At the DFT (PBE) level, the (11-20) face of MgZnSSe [P3m1] (4.1 Å film) shows a mean nearest-neighbour (NN) spacing of 2.335 Å, a height difference between the highest and lowest nuclei in the film of 2.415 Å and a minimum interatomic distance of 2.280 Å.
According to DFT (r2SCAN), the (0 0 1) face of Mo (6.3 Å film) has a mean nearest-neighbour (NN) spacing of 2.597 Å, a height difference between the highest and lowest nuclei in the film of 4.393 Å and a minimum interatomic distance of 2.597 Å.
At the DFT (PBEsol) level, the (11-20) face of MgZn2S2Se [P3m1] (3.9 Å film) shows a mean nearest-neighbour (NN) spacing of 2.278 Å, a height difference between the highest and lowest nuclei in the film of 2.402 Å and a minimum interatomic distance of 2.223 Å.
According to DFT (PBEsol), the (0 1 0) face of Na2PbO2 [P212121] (13.5 Å film) has a mean nearest-neighbour (NN) spacing of 2.221 Å, a height difference between the highest and lowest nuclei in the film of 13.14 Å and a minimum interatomic distance of 2.151 Å.
According to DFT (PBEsol), the (0 1 0) face of AgCuS [Pnma] (4.0 Å film) has a mean nearest-neighbour (NN) spacing of 2.219 Å, a height difference between the highest and lowest nuclei in the film of 3.167 Å and a minimum interatomic distance of 2.151 Å.
At the DFT (PBEsol) level, the (010) surface of TaNbC2 [C2/m] (4.7 Å film) shows a mean nearest-neighbour (NN) spacing of 2.161 Å, a height difference between the highest and lowest nuclei in the film of 3.200 Å and a minimum interatomic distance of 2.098 Å.
At the DFT (PBEsol) level, the (11-20) surface of HfMoCN [P3m1] (5.9 Å film) shows a mean nearest-neighbour (NN) spacing of 2.067 Å, a height difference between the highest and lowest nuclei in the film of 4.592 Å and a minimum interatomic distance of 1.979 Å.
According to DFT (PBEsol), the (1 0 1) face of Ir2Cu [I4/mcm] (5.3 Å film) has a mean nearest-neighbour (NN) spacing of 2.444 Å, a height difference between the highest and lowest nuclei in the film of 4.502 Å and a minimum interatomic distance of 2.348 Å.
According to DFT (PBEsol), the (1 0 0) face of FeCoNi [I4mm] (6.1 Å film) has a mean nearest-neighbour (NN) spacing of 2.371 Å, a height difference between the highest and lowest nuclei in the film of 4.752 Å and a minimum interatomic distance of 2.319 Å.
According to DFT (PBE), a nanosheet of Sb3AsP3I3 has a mean nearest-neighbour (NN) spacing of 2.680 Å, a vertical distance between the top and bottom atoms of 6.385 Å, a lattice constant a of 4.044 Å, a unit-cell parameter b of 9.556 Å, a mean separation ⟨d⟩ between arsenic and its 3 closest neighbors of 2.485 Å and a mean separation ⟨d⟩ between antimony and its 3 closest neighbors of 2.719 Å.
At the DFT (PBEsol) level, the (11-20) surface of Ge5SSe2Te2 [R3m] (8.0 Å film) shows a mean nearest-neighbour (NN) spacing of 2.597 Å, a height difference between the highest and lowest nuclei in the film of 6.513 Å and a minimum interatomic distance of 2.419 Å.
At the DFT (PBEsol) level, a film with its surfaces parallel to the (101) planes of Ta2Si (about 10 Å thick, with Zr for the outermost Si) shows a mean nearest-neighbour (NN) spacing of 2.591 Å, a vertical distance between the top and bottom atoms of 9.126 Å and a nearest-neighbour separation between a substitutional atom and the host film of 2.692 Å.
According to DFT (PBEsol), the (1 0 0) face of RuNi3 [Pmmn] (8.2 Å film) has a mean nearest-neighbour (NN) spacing of 2.458 Å, a height difference between the highest and lowest nuclei in the film of 6.102 Å and a minimum interatomic distance of 2.436 Å.
At the DFT (PBE) level, the (11-20) face of La3LuO6 [P3m1] (3.9 Å film) shows a mean nearest-neighbour (NN) spacing of 2.188 Å, a height difference between the highest and lowest nuclei in the film of 2.468 Å and a minimum interatomic distance of 2.080 Å.
According to DFT (PBEsol), the (11-20) surface of GaAl3N4 [P3m1] (6.3 Å film) has a mean nearest-neighbour (NN) spacing of 1.834 Å, a height difference between the highest and lowest nuclei in the film of 4.841 Å and a minimum interatomic distance of 1.786 Å.
According to PBE+D3(BJ), a sheet of W2MoS5Se [Cm] (2 layers) has a mean nearest-neighbour (NN) spacing of 2.417 Å, a vertical distance between the top and bottom atoms of 9.445 Å and a mean interlayer d-spacing of 6.122 Å.
At the DFT (PBEsol) level, the (11-20) face of HfZrCN [R3m] (6.5 Å film) shows a mean nearest-neighbour (NN) spacing of 2.132 Å, a height difference between the highest and lowest nuclei in the film of 4.799 Å and a minimum interatomic distance of 2.097 Å.
According to DFT (PBEsol), the (11-20) surface of AlBNSb [R3m] (5.1 Å film) has a mean nearest-neighbour (NN) spacing of 1.764 Å, a height difference between the highest and lowest nuclei in the film of 4.243 Å and a minimum interatomic distance of 1.401 Å.
According to DFT (PBE), the (11-20) face of PdNi [R-3m] (5.4 Å film) has a mean nearest-neighbour (NN) spacing of 2.494 Å, a height difference between the highest and lowest nuclei in the film of 4.138 Å and a minimum interatomic distance of 2.439 Å.
According to DFT (PBEsol), the (0 1 0) face of InGaAs2 [Cm] (6.2 Å film) has a mean nearest-neighbour (NN) spacing of 2.506 Å, a height difference between the highest and lowest nuclei in the film of 4.766 Å and a minimum interatomic distance of 2.440 Å.
According to PBE+D3(BJ), a sheet of NbWS2Se2 [Pm] (1 layer) has a mean nearest-neighbour (NN) spacing of 2.462 Å, a vertical distance between the top and bottom atoms of 3.330 Å, a lattice constant a of 3.310 Å and a unit-cell parameter b of 5.729 Å.
According to rev-vdW-DF2, a nanosheet of MoSeTe [P-3m1] (1 layer) has a mean nearest-neighbour (NN) spacing of 2.610 Å, a vertical distance between the top and bottom atoms of 3.495 Å and a lattice constant a of 3.421 Å.
At the DFT (PBEsol) level, the (001) surface of Cd2P3I [C2/c] (7.4 Å film) shows a mean nearest-neighbour (NN) spacing of 2.459 Å, a height difference between the highest and lowest nuclei in the film of 5.998 Å and a minimum interatomic distance of 2.187 Å.
According to DFT (PBE), the (010) surface of HfTiC2 [Pmmn] (9.1 Å film) has a mean nearest-neighbour (NN) spacing of 2.189 Å, a height difference between the highest and lowest nuclei in the film of 6.848 Å and a minimum interatomic distance of 2.113 Å.
According to DFT (PBE), the (1 1 0) face of Na2CdSi [F-43m] (4.9 Å film) has a mean nearest-neighbour (NN) spacing of 2.804 Å, a height difference between the highest and lowest nuclei in the film of 3.579 Å and a minimum interatomic distance of 2.606 Å.
At the DFT (PBE) level, the (11-20) face of SrSnSe2 [R-3m] (4.4 Å film) shows a mean nearest-neighbour (NN) spacing of 2.791 Å, a height difference between the highest and lowest nuclei in the film of 1.906 Å and a minimum interatomic distance of 2.721 Å.
According to DFT (PBE), the (100) surface of Ni3Cu [I4/mmm] (7.1 Å film) has a mean nearest-neighbour (NN) spacing of 2.449 Å, a height difference between the highest and lowest nuclei in the film of 5.427 Å and a minimum interatomic distance of 2.431 Å.
According to DFT (r2SCAN), the (11-20) face of MgZnO2 [P3m1] (4.9 Å film) has a mean nearest-neighbour (NN) spacing of 1.906 Å, a height difference between the highest and lowest nuclei in the film of 3.274 Å and a minimum interatomic distance of 1.870 Å.
At the DFT (PBE) level, the (110) surface of VCo2Sn [Fm-3m] (6.4 Å film) shows a mean nearest-neighbour (NN) spacing of 2.517 Å and a minimum interatomic distance of 2.463 Å.
According to rev-vdW-DF2, a nanosheet of 2H-WTe2 (2 layers) has a mean nearest-neighbour (NN) spacing of 2.735 Å, a vertical distance between the top and bottom atoms of 10.69 Å and a mean interlayer d-spacing of 7.049 Å.
At the PBE+D3(BJ) level, a nanosheet of BVCGe [R3m] (1 layer) shows a mean nearest-neighbour (NN) spacing of 1.957 Å, a vertical distance between the top and bottom atoms of 4.226 Å and a lattice constant a of 2.732 Å.
According to DFT (r2SCAN), the (0001) face of beta-Sn3N4 (5.2 Å film) has a mean nearest-neighbour (NN) spacing of 2.005 Å, a height difference between the highest and lowest nuclei in the film of 4.614 Å and a minimum interatomic distance of 1.941 Å.